Simulation summary

| compound | space group | method | spectral width of the hyperbolic regime [eV] | average interband contribution to Im(ε) in the 800–2500 nm range |
|---|---|---|---|---|
| Ga$_4$InCu$_3$La$_2$ | P$\bar{4}$m2 | r2SCAN meta-GGA | 0.00 | 28 |
| Ba2Ag2Au | Amm2 | r2SCAN meta-GGA | 0.00 | 28 |
| RhSrSb | Pnma | r2SCAN meta-GGA | 0.00 | 28 |
| Cd$_2$Ca | P6$_3$/mmc | r2SCAN meta-GGA | 0.00 | 40 |
| Ga$_4$Pd$_3$MgSr$_2$ | P$\bar{4}$m2 | r2SCAN meta-GGA | 0.00 | 35 |
| AgTaZr$_2$ | Pmmm | r2SCAN meta-GGA | 0.00 | 45 |
| GaRh$_3$Y$_2$ | R$\bar{3}$m | r2SCAN meta-GGA | 0.00 | 34 |
| PtAu2Zn6 | Fmmm | r2SCAN meta-GGA | 0.00 | 43 |
| Ga$_2$RhZr$_2$ | C2/m | r2SCAN meta-GGA | 0.00 | 38 |
| Nb3Mn | Immm | r2SCAN meta-GGA | 0.00 | 66 |
| BiGa$_3$Au$_4$Sr$_2$ | P$\bar{4}$m2 | r2SCAN meta-GGA | 0.00 | 36 |
| BiZnAu$_6$Ba$_2$ | C2/m | r2SCAN meta-GGA | 0.00 | 34 |